Relaxed structures from a DFT study of an O vacancy near the interface of SiO2 on the polar faces of 4H-SiC

They can include metastable forms and reference structures, such as a clean host or a free molecule. Learned potentials proposed many of the starting structures, and made any amorphous part.

A reaction's end (C91H9O62Si120, charge +1), relaxed in r2SCAN:
282
Lattice="11.0972 0 0 -0.4268 11.089 0 -0.8096 0.6209 25.9901" pbc="T T T"
C 4.061 4.638 0.497
C 4.933 1.637 0.649
C 3.171 7.627 0.616
C 10.851 0.12 0.746
C 7.96 1.043 0.732
C 0.974 5.303 0.721
C 6.158 6.866 0.694
C 8.273 9.036 0.684
C 2.319 10.564 0.746
C 1.888 2.386 0.751
C 10.016 3.054 0.772
C 7.034 3.893 0.77
C 9.186 6.072 0.799
C 0.183 8.294 0.791
C 5.305 9.82 0.771
Si 3.626 2.902 1.231
Si 2.755 5.856 1.165
Si 6.598 2.18 1.346
Si 5.739 5.133 1.289
Si 7.855 7.326 1.34
Si 4.878 8.089 1.325
Si 1.896 8.822 1.333
Si 7.033 10.326 1.267
Si 1.46 0.666 1.369
Si 0.607 3.582 1.377
Si 8.739 4.322 1.38
Si -0.224 6.589 1.426
Si 9.983 9.507 1.363
Si 4.034 11.045 1.357
Si 9.633 1.37 1.488
C 2.75 5.848 3.121
C 6.594 2.156 3.233
C 3.619 2.904 3.159
C 5.727 5.117 3.19
C 7.875 7.325 3.225
C 4.876 8.078 3.21
C 1.904 8.81 3.224
C 9.998 9.528 3.248
C 7.032 10.316 3.187
C 4.033 11.04 3.236
C 1.467 0.673 3.252
C 9.601 1.394 3.324
C 0.617 3.614 3.257
C 8.735 4.362 3.255
C -0.223 6.578 3.281
Si 5.308 3.392 3.839
Si 2.339 4.131 3.817
Si 7.437 5.6 3.848
Si 4.447 6.347 3.819
Si 1.495 7.078 3.845
Si 6.59 8.576 3.831
Si 6.169 0.434 3.857
Si 3.182 1.183 3.851
Si 0.209 1.901 3.915
Si 8.298 2.639 3.886
Si 10.443 4.85 3.886
Si 9.58 7.811 3.881
Si 3.604 9.312 3.86
Si 0.616 10.032 3.873
Si 8.725 10.757 3.893
C 5.31 3.388 5.743
C 2.339 4.133 5.732
C 7.439 5.604 5.744
C 4.451 6.351 5.727
C 1.489 7.081 5.745
C 6.587 8.573 5.735
C 6.166 0.424 5.753
C 3.18 1.18 5.758
C 0.197 1.904 5.793
C 8.294 2.64 5.77
C 10.439 4.857 5.768
C 9.581 7.816 5.767
C 3.603 9.311 5.758
C 0.617 10.037 5.771
C 8.72 10.763 5.777
Si 1.477 0.676 6.401
Si 9.575 1.403 6.387
Si 6.582 2.146 6.377
Si 3.609 2.9 6.384
Si 0.635 3.637 6.38
Si 8.724 4.37 6.373
Si 5.726 5.119 6.36
Si 2.758 5.852 6.38
Si -0.221 6.587 6.37
Si 7.861 7.336 6.363
Si 4.881 8.075 6.37
Si 1.902 8.806 6.387
Si 10.005 9.54 6.398
Si 7.011 10.286 6.394
Si 4.033 11.034 6.388
C 5.722 5.122 8.25
C 7.856 7.345 8.245
C 1.473 0.681 8.296
C 9.571 1.403 8.265
C 6.576 2.138 8.266
C 3.608 2.896 8.289
C 0.638 3.639 8.263
C 8.724 4.369 8.257
C 2.753 5.853 8.283
C -0.22 6.593 8.251
C 4.881 8.075 8.271
C 1.9 8.809 8.283
C 10.003 9.547 8.288
C 7.008 10.291 8.293
C 4.029 11.032 8.291
Si 6.986 3.868 8.845
Si 9.155 6.126 8.834
Si 7.867 0.929 8.922
Si 4.877 1.663 8.941
Si 1.903 2.413 8.927
Si 10.033 3.119 8.856
Si 4.028 4.62 8.919
Si 1.046 5.359 8.913
Si 6.158 6.842 8.893
Si 3.182 7.578 8.917
Si 0.189 8.313 8.904
Si 8.288 9.059 8.912
Si 5.303 9.796 8.925
Si 2.325 10.535 8.918
Si -0.67 11.278 8.913
C 10.042 3.109 10.724
C 6.976 3.858 10.704
C 9.151 6.133 10.69
C 7.869 0.935 10.843
C 1.899 2.423 10.84
C 4.03 4.622 10.834
C 1.043 5.358 10.829
C 6.157 6.841 10.798
C 3.183 7.582 10.828
C 0.181 8.309 10.8
C 8.282 9.062 10.819
C 5.301 9.799 10.839
C 2.318 10.538 10.813
C -0.676 11.288 10.813
C 4.873 1.664 10.879
Si 8.723 4.368 11.117
Si 1.465 0.689 11.419
Si 5.762 5.104 11.399
Si -0.268 6.576 11.407
Si 7.871 7.314 11.404
Si 1.884 8.812 11.421
Si 10.002 9.557 11.41
Si 9.579 1.44 11.462
Si 6.596 2.172 11.467
Si 3.593 2.914 11.504
Si 0.596 3.637 11.463
Si 2.755 5.859 11.459
Si 4.892 8.073 11.467
Si 7.005 10.297 11.464
Si 4.012 11.013 11.485
C 8.727 4.352 12.845
C 1.467 0.693 13.287
C 5.806 5.092 13.29
C -0.296 6.549 13.318
C 7.887 7.288 13.311
C 1.861 8.809 13.299
C 10.001 9.574 13.288
C 6.607 2.183 13.424
C 0.558 3.644 13.426
C 2.775 5.875 13.372
C 4.906 8.071 13.419
C 6.998 10.303 13.376
C 4.003 10.996 13.419
C 9.575 1.468 13.452
C 3.574 2.934 13.478
Si 7.628 5.454 13.818
Si 8.349 2.894 13.904
Si 10.187 4.809 13.869
Si 4.544 6.315 13.928
Si 1.41 7.086 13.908
Si 9.585 7.829 13.87
Si 0.605 10.059 13.898
Si 6.134 0.445 14.01
Si 3.15 1.165 13.979
Si 0.216 1.894 14.001
Si 5.335 3.427 13.975
Si 2.243 4.211 14.048
Si 6.645 8.541 13.988
Si 3.537 9.231 14.02
Si 8.718 10.796 13.955
C 8.712 4.422 15.172
H 1.257 7.161 15.359
O 9.524 7.96 15.509
O 2.961 1.053 15.63
O 5.497 3.617 15.629
O 4.802 6.186 15.566
O 6.964 8.592 15.633
O 3.291 8.977 15.643
O 0.665 10.228 15.551
O 8.724 10.538 15.594
O 5.92 0.472 15.672
O 0.426 1.684 15.671
O 2.021 4.493 15.675
Si 8.473 9.023 16.145
Si 1.519 0.562 16.23
H 8.697 4.468 16.258
Si 5.207 4.944 16.525
H 10.375 1.742 17.004
Si 2.425 5.147 17.103
O 2.479 6.766 17.123
Si 3.062 8.277 17.087
Si 5.987 1.058 17.157
O 7.366 1.87 17.32
O 3.912 4.596 17.431
O 6.308 5.299 17.655
O 4.573 8.289 17.697
O 8.699 8.976 17.728
O 1.641 0.425 17.836
O 9.952 1.473 17.836
O 2.106 9.121 18.083
O 6.092 10.557 18.089
Si 8.6 2.137 18.348
O 1.536 4.575 18.326
O 8.753 3.733 18.549
O 8.933 6.46 18.684
Si 5.53 9.008 18.725
H 6.726 10.946 18.74
Si 4.634 2.156 18.922
Si 8.393 7.965 18.946
Si 1.439 10.327 18.94
O 3.076 2.564 19.137
O 6.769 8.072 19.091
Si 5.927 4.977 19.24
O 5.583 3.391 19.309
Si 8.739 5.056 19.491
Si 1.952 3.65 19.606
O 0.02 9.995 19.617
O 8.159 1.278 19.679
H 4.853 5.82 19.754
O 5.023 1.002 19.98
O 4.753 9.441 20.043
O 0.593 2.931 20.132
O 7.259 5.177 20.142
O 2.443 10.681 20.188
O 9.04 8.546 20.287
O 9.883 4.854 20.598
Si 4 10.746 20.641
Si -1.001 9.646 20.825
O 2.498 4.568 20.855
Si 8.671 1.117 21.232
Si -0.458 3.554 21.224
O 9.241 10.932 21.318
O 9.523 2.448 21.581
O 1.079 6.631 21.719
O -0.185 8.974 22.041
O 7.332 0.95 22.141
Si 1.694 5.185 22.145
O 4.477 10.798 22.17
O 0.458 4.136 22.442
Si 0.237 7.58 22.735
Si 5.626 11.558 23.053
O 9.995 6.761 23.177
O 2.547 5.47 23.484
O 5.253 1.592 23.851
O 1.185 7.875 24.013
O 8.839 4.458 24.085
O 4.135 3.701 24.23
O 6.166 10.628 24.233
O 9.75 2.033 24.272
O 5.078 5.998 24.3
O 3.953 8.203 24.258
O 6.69 8.238 24.275
O 2.369 10.108 24.313
O 8.711 10.383 24.316
O 0.003 11.258 24.315
O 2.646 1.576 24.352
Si 9.601 5.872 24.466
Si 3.687 5.173 24.607
Si 4.087 2.209 24.763
Si 5.327 7.516 24.819
Si 2.452 8.557 24.757
Si 7.321 9.67 24.82
Si 1.502 11.322 24.894
Si 9.633 11.637 24.872
Si 8.802 3.122 25.036
O 7.456 2.131 25.321
O -0.083 5.663 25.278
O 8.564 6.769 25.339
H 0.998 3.021 25.646
H 6.254 4.5 25.665
H -0.646 8.866 25.685
H 4.463 10.452 25.668

A reaction's end (C91H9O62Si120, charge +1), relaxed in HSE06:
282
Lattice="11.0972 0 0 -0.4268 11.089 0 -0.8096 0.6209 25.9901" pbc="T T T"
C 4.058 4.637 0.514
C 3.167 7.626 0.635
C 7.963 1.048 0.743
C 4.932 1.638 0.663
C 0.97 5.302 0.734
C 6.153 6.865 0.713
C 8.268 9.037 0.705
C 10.85 0.116 0.778
C 1.886 2.383 0.773
C 10.014 3.054 0.803
C 7.032 3.893 0.789
C 9.184 6.071 0.812
C 0.18 8.292 0.814
C 5.305 9.82 0.789
C 2.317 10.562 0.77
Si 3.625 2.901 1.248
Si 2.75 5.854 1.183
Si 5.736 5.131 1.305
Si 4.874 8.089 1.342
Si 7.032 10.33 1.285
Si 1.459 0.664 1.393
Si 6.597 2.179 1.363
Si 0.607 3.581 1.399
Si 8.736 4.323 1.402
Si -0.227 6.586 1.446
Si 7.853 7.325 1.355
Si 1.893 8.82 1.354
Si 9.979 9.502 1.386
Si 4.033 11.045 1.373
Si 9.632 1.367 1.512
C 2.749 5.845 3.132
C 6.593 2.153 3.246
C 3.619 2.9 3.171
C 5.726 5.113 3.203
C 7.874 7.322 3.237
C 4.875 8.074 3.223
C 1.903 8.806 3.239
C 7.032 10.314 3.2
C 4.033 11.037 3.249
C 1.467 0.669 3.27
C 9.601 1.39 3.344
C 0.618 3.611 3.274
C 8.734 4.359 3.272
C -0.223 6.573 3.297
C 9.996 9.523 3.266
Si 5.308 3.389 3.849
Si 2.34 4.127 3.828
Si 4.446 6.343 3.828
Si 6.59 8.573 3.839
Si 6.169 0.43 3.867
Si 3.183 1.18 3.863
Si 0.21 1.897 3.928
Si 8.297 2.635 3.897
Si 10.443 4.845 3.898
Si 7.436 5.597 3.858
Si 1.495 7.073 3.856
Si 9.579 7.806 3.892
Si 3.604 9.308 3.87
Si 0.616 10.027 3.885
Si 8.724 10.752 3.905
C 5.311 3.382 5.748
C 2.342 4.127 5.738
C 7.439 5.597 5.749
C 4.451 6.345 5.731
C 6.587 8.567 5.738
C 6.167 0.418 5.758
C 3.182 1.174 5.764
C 0.199 1.898 5.801
C 8.295 2.633 5.776
C 10.44 4.85 5.776
C 1.491 7.074 5.751
C 9.582 7.808 5.774
C 3.605 9.305 5.764
C 0.619 10.03 5.779
C 8.721 10.755 5.784
Si 1.48 0.669 6.404
Si 9.576 1.396 6.387
Si 6.583 2.139 6.378
Si 3.611 2.894 6.387
Si 0.638 3.63 6.381
Si 8.725 4.363 6.374
Si 5.727 5.113 6.36
Si 2.76 5.845 6.383
Si -0.218 6.58 6.371
Si 7.861 7.329 6.362
Si 4.882 8.068 6.37
Si 1.905 8.799 6.39
Si 10.008 9.532 6.4
Si 7.012 10.278 6.396
Si 4.034 11.027 6.391
C 5.723 5.114 8.245
C -0.215 6.584 8.248
C 7.858 7.335 8.24
C 1.477 0.672 8.295
C 9.574 1.392 8.26
C 6.578 2.128 8.262
C 3.611 2.887 8.287
C 0.642 3.63 8.26
C 8.728 4.36 8.253
C 2.756 5.844 8.281
C 4.883 8.066 8.267
C 1.904 8.799 8.282
C 10.008 9.537 8.286
C 7.011 10.282 8.29
C 4.031 11.023 8.289
Si 10.037 3.108 8.846
Si 6.988 3.86 8.833
Si 9.159 6.118 8.823
Si 7.871 0.92 8.913
Si 4.88 1.653 8.936
Si 1.907 2.403 8.922
Si 4.031 4.61 8.914
Si 1.049 5.348 8.907
Si 6.161 6.833 8.886
Si 3.185 7.568 8.913
Si 0.195 8.303 8.9
Si 8.293 9.048 8.902
Si 5.305 9.786 8.919
Si 2.328 10.525 8.914
Si -0.666 11.268 8.907
C 10.049 3.095 10.709
C 6.978 3.849 10.686
C 9.157 6.123 10.673
C 7.874 0.924 10.827
C 1.904 2.411 10.831
C 4.034 4.61 10.823
C 1.047 5.344 10.818
C 6.161 6.831 10.787
C 3.188 7.569 10.821
C 0.189 8.297 10.792
C 8.291 9.047 10.8
C 5.304 9.785 10.827
C 2.323 10.525 10.806
C -0.671 11.276 10.802
C 4.876 1.651 10.869
Si 8.728 4.356 11.086
Si 1.469 0.677 11.407
Si 9.584 1.428 11.447
Si 6.601 2.166 11.442
Si 0.599 3.623 11.45
Si 5.767 5.093 11.384
Si 2.759 5.844 11.445
Si -0.263 6.562 11.391
Si 7.877 7.3 11.384
Si 1.892 8.8 11.414
Si 10.009 9.544 11.393
Si 7.015 10.281 11.433
Si 3.597 2.902 11.492
Si 4.896 8.061 11.457
Si 4.016 10.999 11.473
C 8.733 4.34 12.812
C 1.474 0.679 13.272
C 5.813 5.08 13.272
C -0.292 6.532 13.295
C 7.895 7.27 13.285
C 1.871 8.795 13.293
C 10.01 9.559 13.268
C 7.013 10.281 13.331
C 9.579 1.454 13.43
C 6.616 2.177 13.385
C 0.559 3.627 13.407
C 2.777 5.858 13.352
C 4.912 8.054 13.404
C 4.013 10.979 13.408
C 3.578 2.92 13.459
Si 10.189 4.793 13.838
Si 7.634 5.437 13.788
Si 9.591 7.813 13.842
Si 6.161 0.43 13.934
Si 8.355 2.883 13.865
Si 4.544 6.297 13.908
Si 1.413 7.069 13.887
Si 0.613 10.045 13.88
Si 8.725 10.778 13.923
Si 3.157 1.151 13.961
Si 0.22 1.877 13.986
Si 5.341 3.414 13.953
Si 2.243 4.194 14.026
Si 6.655 8.524 13.955
Si 3.547 9.209 14.027
C 8.716 4.405 15.129
H 1.256 7.137 15.336
O 4.769 6.159 15.544
O 9.534 7.945 15.477
O 0.671 10.216 15.53
O 6.037 0.452 15.589
O 2.966 1.036 15.61
O 5.492 3.611 15.599
O 6.977 8.572 15.594
O 8.712 10.52 15.561
O 0.428 1.664 15.653
O 2.008 4.464 15.652
O 3.319 8.937 15.654
Si 8.481 9.001 16.113
Si 1.524 0.547 16.208
H 8.702 4.448 16.214
Si 5.177 4.919 16.499
H 10.366 1.768 17.02
Si 6.291 0.69 17.116
Si 2.4 5.12 17.079
O 2.417 6.732 17.092
Si 3.045 8.228 17.095
O 7.361 1.81 17.413
O 3.886 4.563 17.413
H 4.904 1.573 17.635
O 6.274 5.288 17.627
O 8.717 8.965 17.688
O 4.503 8.141 17.787
O 1.234 11.499 17.814
O 9.958 1.518 17.861
O 5.907 10.42 17.936
O 2.07 9.091 18.061
O 1.511 4.556 18.31
Si 8.617 2.174 18.405
O 8.735 3.788 18.5
O 8.948 6.493 18.711
Si 5.513 8.997 18.675
Si 8.382 7.998 18.93
Si 1.45 10.311 18.924
O 6.764 8.06 19.03
Si 4.555 2.247 19.122
Si 5.905 5.034 19.214
O 3.015 2.596 19.271
O 5.558 3.437 19.325
Si 8.719 5.082 19.482
Si 1.88 3.716 19.648
O 0.044 10.021 19.644
H 4.818 5.858 19.728
O 8.213 1.463 19.788
O 5.045 0.994 19.947
O 4.797 9.426 20.042
O 7.231 5.21 20.114
O 2.489 10.671 20.142
O 0.542 2.991 20.182
O 9.018 8.613 20.26
O 9.813 4.849 20.633
Si 4.041 10.716 20.619
Si 10.083 9.685 20.824
O 2.454 4.649 20.86
Si 8.695 1.173 21.301
Si -0.491 3.598 21.297
O 9.253 10.978 21.328
O 9.562 2.469 21.739
O 1.064 6.69 21.747
O -0.234 8.995 22.055
O 4.499 10.829 22.149
O 7.347 0.982 22.193
Si 1.68 5.251 22.173
O 0.448 4.21 22.477
Si 0.207 7.621 22.763
Si 5.631 11.573 23.066
O 9.986 6.775 23.215
O 2.557 5.51 23.497
O 5.241 1.596 23.864
O 1.161 7.914 24.036
O 8.844 4.458 24.122
O 4.101 3.702 24.235
O 6.154 10.628 24.242
O 9.763 2.035 24.334
O 5.08 5.994 24.327
O 3.94 8.189 24.281
O 6.679 8.244 24.304
O 2.379 10.115 24.343
O 8.7 10.393 24.35
O 2.637 1.574 24.377
O -0.001 11.249 24.35
Si 9.598 5.875 24.496
Si 3.684 5.179 24.624
Si 4.076 2.212 24.777
Si 5.319 7.516 24.841
Si 2.444 8.563 24.779
Si 7.309 9.678 24.841
Si 1.499 11.321 24.921
Si 9.633 11.633 24.91
Si 8.804 3.122 25.073
O -0.09 5.673 25.311
O 7.458 2.135 25.356
O 8.558 6.762 25.37
H 0.995 3.013 25.669
H 6.254 4.501 25.685
H -0.649 8.867 25.71
H 4.466 10.452 25.687

A reaction's end (C91H9O62Si120, charge +1), relaxed in HSE06:
282
Lattice="11.0972 0 0 -0.4268 11.089 0 -0.8096 0.6209 25.9901" pbc="T T T"
C 4.058 4.637 0.508
C 3.166 7.627 0.631
C 7.963 1.05 0.746
C 4.935 1.637 0.664
C 0.971 5.302 0.733
C 6.154 6.867 0.712
C 8.27 9.04 0.704
C 10.85 0.122 0.774
C 1.887 2.385 0.773
C 10.015 3.055 0.8
C 7.032 3.895 0.789
C 9.186 6.073 0.807
C 0.181 8.295 0.813
C 5.305 9.822 0.788
C 2.318 10.565 0.769
Si 3.627 2.901 1.245
Si 2.751 5.855 1.18
Si 5.735 5.133 1.303
Si 4.874 8.09 1.339
Si 7.033 10.332 1.284
Si 1.459 0.666 1.392
Si 6.597 2.181 1.366
Si 0.607 3.583 1.399
Si 8.737 4.325 1.398
Si -0.226 6.589 1.444
Si 7.853 7.327 1.352
Si 1.894 8.823 1.352
Si 9.98 9.506 1.384
Si 4.034 11.046 1.374
Si 9.632 1.37 1.512
C 2.75 5.848 3.132
C 6.593 2.157 3.249
C 3.619 2.904 3.171
C 5.725 5.117 3.203
C 7.875 7.325 3.236
C 4.875 8.078 3.223
C 1.904 8.81 3.239
C 7.032 10.318 3.2
C 1.467 0.673 3.27
C 9.601 1.394 3.344
C 0.618 3.614 3.275
C 8.734 4.363 3.271
C -0.223 6.577 3.297
C 9.997 9.528 3.265
C 4.033 11.041 3.251
Si 2.34 4.131 3.828
Si 4.446 6.347 3.828
Si 6.589 8.577 3.839
Si 6.169 0.434 3.869
Si 3.183 1.184 3.863
Si 0.209 1.901 3.929
Si 8.297 2.64 3.898
Si 5.308 3.393 3.85
Si 10.443 4.85 3.898
Si 7.436 5.601 3.858
Si 1.496 7.077 3.856
Si 9.579 7.81 3.892
Si 3.604 9.312 3.871
Si 0.616 10.031 3.885
Si 8.724 10.756 3.906
C 2.341 4.132 5.74
C 4.451 6.351 5.733
C 6.587 8.573 5.74
C 6.167 0.423 5.761
C 3.181 1.18 5.766
C 0.198 1.903 5.803
C 8.294 2.639 5.779
C 5.31 3.388 5.751
C 10.44 4.856 5.777
C 7.439 5.604 5.751
C 1.491 7.08 5.752
C 9.581 7.814 5.775
C 3.604 9.311 5.766
C 0.618 10.036 5.781
C 8.72 10.761 5.787
Si 1.479 0.675 6.407
Si 9.576 1.402 6.389
Si 6.582 2.144 6.381
Si 3.61 2.9 6.39
Si 0.638 3.635 6.383
Si 8.724 4.369 6.376
Si 5.726 5.119 6.362
Si 2.76 5.851 6.384
Si -0.219 6.586 6.372
Si 7.861 7.336 6.364
Si 4.882 8.074 6.373
Si 1.904 8.805 6.392
Si 10.006 9.538 6.403
Si 7.011 10.284 6.399
Si 4.034 11.033 6.394
C 5.722 5.121 8.249
C 7.857 7.344 8.244
C 1.476 0.68 8.3
C 9.573 1.4 8.265
C 6.577 2.135 8.267
C 3.611 2.894 8.292
C 0.642 3.637 8.264
C 8.727 4.367 8.257
C 2.756 5.851 8.284
C -0.216 6.592 8.251
C 4.883 8.074 8.271
C 1.903 8.807 8.285
C 10.005 9.545 8.29
C 7.009 10.29 8.294
C 4.03 11.03 8.294
Si 10.036 3.115 8.849
Si 6.987 3.867 8.838
Si 9.158 6.127 8.826
Si 7.87 0.927 8.919
Si 4.879 1.661 8.942
Si 1.907 2.411 8.927
Si 4.03 4.617 8.918
Si 1.048 5.356 8.91
Si 6.159 6.841 8.89
Si 3.184 7.576 8.916
Si 0.193 8.311 8.902
Si 8.29 9.058 8.909
Si 5.304 9.795 8.925
Si 2.328 10.533 8.919
Si -0.667 11.276 8.911
C 10.047 3.104 10.713
C 6.977 3.856 10.693
C 9.155 6.134 10.677
C 7.872 0.933 10.836
C 1.906 2.42 10.839
C 4.033 4.619 10.83
C 1.045 5.353 10.822
C 6.159 6.84 10.791
C 3.186 7.579 10.823
C 0.186 8.307 10.795
C 8.284 9.061 10.811
C 5.302 9.797 10.835
C 2.322 10.535 10.812
C -0.671 11.285 10.806
C 4.875 1.66 10.878
Si 8.727 4.366 11.088
Si 1.469 0.687 11.412
Si 9.584 1.435 11.45
Si 5.766 5.102 11.387
Si 2.757 5.854 11.448
Si -0.265 6.573 11.394
Si 7.874 7.312 11.389
Si 1.889 8.809 11.416
Si 10.006 9.554 11.397
Si 6.6 2.173 11.452
Si 3.599 2.912 11.503
Si 0.599 3.632 11.453
Si 4.894 8.071 11.461
Si 7.006 10.296 11.454
Si 4.015 11.008 11.485
C 8.733 4.353 12.816
C 1.472 0.69 13.278
C 5.813 5.091 13.277
C -0.294 6.542 13.299
C 7.891 7.283 13.29
C 1.867 8.805 13.293
C 10.005 9.57 13.27
C 9.579 1.462 13.433
C 6.617 2.187 13.4
C 0.559 3.636 13.41
C 2.777 5.869 13.356
C 4.91 8.068 13.406
C 6.997 10.303 13.363
C 4.006 10.99 13.42
C 3.585 2.933 13.484
Si 10.193 4.804 13.838
Si 7.634 5.452 13.789
Si 9.588 7.825 13.847
Si 8.36 2.89 13.856
Si 4.544 6.312 13.905
Si 1.412 7.08 13.891
Si 0.608 10.054 13.883
Si 8.72 10.787 13.934
Si 6.137 0.453 13.997
Si 3.152 1.159 13.976
Si 0.218 1.886 13.989
Si 5.353 3.428 13.967
Si 2.242 4.207 14.034
Si 6.651 8.537 13.968
Si 3.541 9.22 14.03
C 8.718 4.419 15.132
H 1.253 7.149 15.339
O 4.789 6.181 15.538
O 9.528 7.954 15.481
O 0.664 10.22 15.531
O 5.931 0.581 15.643
O 2.951 1.042 15.623
O 5.579 3.637 15.63
O 6.976 8.579 15.604
O 8.724 10.528 15.569
O 0.415 1.667 15.66
O 1.994 4.479 15.653
O 3.313 8.949 15.653
Si 8.478 9.014 16.124
Si 1.512 0.546 16.219
H 8.726 4.487 16.217
Si 5.192 4.961 16.509
H 7.083 2.661 16.746
H 10.346 1.712 16.953
Si 2.397 5.132 17.08
O 2.414 6.744 17.088
Si 3.047 8.238 17.098
Si 5.871 0.786 17.232
O 7.29 1.905 17.333
O 3.892 4.591 17.385
O 6.289 5.297 17.643
O 8.728 8.959 17.696
O 9.887 1.443 17.766
O 4.508 8.159 17.777
O 1.201 11.492 17.823
O 5.874 10.47 17.914
O 2.07 9.101 18.058
O 1.527 4.551 18.309
Si 8.635 2.163 18.396
O 8.755 3.764 18.458
O 8.9 6.471 18.696
Si 5.502 9.047 18.663
Si 4.609 2.104 18.924
Si 8.361 7.989 18.926
Si 1.437 10.305 18.933
O 6.751 8.103 19.029
O 3.066 2.562 19.131
O 5.58 3.35 19.204
Si 5.901 4.939 19.219
Si 8.72 5.059 19.469
Si 1.946 3.645 19.599
O 0.024 9.995 19.63
O 8.171 1.405 19.719
H 4.822 5.753 19.763
O 4.999 1.026 20.046
O 4.77 9.442 20.031
O 0.587 2.928 20.129
O 7.239 5.112 20.115
O 2.459 10.658 20.162
O 9.025 8.553 20.266
O 9.853 4.805 20.572
Si 4.016 10.723 20.641
O 2.485 4.575 20.839
Si 10.078 9.642 20.814
Si -0.456 3.542 21.231
Si 8.669 1.129 21.254
O 9.22 10.932 21.291
O 9.561 2.426 21.642
O 1.078 6.637 21.728
O -0.22 8.96 22.039
Si 1.698 5.191 22.138
O 7.33 0.956 22.153
O 4.485 10.769 22.178
O 0.46 4.149 22.429
Si 0.23 7.582 22.741
Si 5.621 11.549 23.052
O 10.004 6.749 23.202
O 2.558 5.455 23.476
O 5.243 1.58 23.852
O 1.185 7.885 24.012
O 8.839 4.458 24.122
O 4.145 3.699 24.25
O 6.172 10.636 24.241
O 9.743 2.032 24.313
O 5.073 6.003 24.318
O 3.946 8.204 24.281
O 6.684 8.244 24.305
O 2.361 10.112 24.338
O 8.713 10.385 24.349
O 0 11.269 24.344
O 2.645 1.579 24.378
Si 9.602 5.87 24.492
Si 3.687 5.17 24.614
Si 4.09 2.205 24.775
Si 5.32 7.52 24.838
Si 2.445 8.561 24.771
Si 7.317 9.677 24.839
Si 1.5 11.328 24.918
Si 9.631 11.638 24.903
Si 8.797 3.122 25.069
O -0.087 5.668 25.311
O 7.451 2.14 25.359
O 8.569 6.767 25.365
H 0.995 3.016 25.669
H 6.252 4.5 25.685
H -0.649 8.87 25.708
H 4.466 10.455 25.686
